DFT results

a-In-Zn-O (cation ratio In:Zn = 1:1), O atom (neighbours Zn at 1.95 Å (which has 4 O), In at 2.07 Å (5 O), In at 2.14 Å (6 O), In at 2.25 Å (5 O); 2.55 Å from the defect) at an O vacancy (charge 0; the missing O was bonded to 3 In and 1 Zn; nearest metals Zn at 1.6 Å, In at 2.0 Å, In at 2.0 Å, In at 2.9 Å and In at 3.1 Å) by LAK with a full core hole on r2SCAN geometries (remark: such values missed their lab check; a learned potential made the glass) -> shift in the O K-edge absorption threshold with respect to the same atom without the defect -0.35 eV, defect-induced shift of the same atom's O K-edge absorption centroid 0.03 eV